Calculated properties

We ran r2SCAN+rVV10 on In_4 on clean Ge(100)-p(2×2) with buckled dimers (lowest-energy non-flat-lying structure) (remark: may include a change of the surface itself) and found that its closest In···In contact within the cluster is 2.85 Å, its minimum distance to surface Ge atoms is 2.64 Å, its q_B(cluster) is 0.83 e, its Hirshfeld-partitioned net spin moment on the supported cluster is 0.0 Bohr magnetons and its energy to detach the cluster from the support with its shape held frozen (positive if bound) is 5.48 eV.
We ran r2SCAN+rVV10 on In_4 on clean Si(100)-p(2×2) with buckled dimers (lowest-energy flat-lying configuration) (remark: the flat form isn't level) and found that its closest In···In contact within the cluster is 2.91 Å, its minimum distance to surface Si atoms is 2.66 Å, its q_B(cluster) is 1.15 e, its Hirshfeld-partitioned net spin moment on the supported cluster is 0.0 Bohr magnetons and its energy to detach the cluster from the support with its shape held frozen (positive if bound) is 7.78 eV.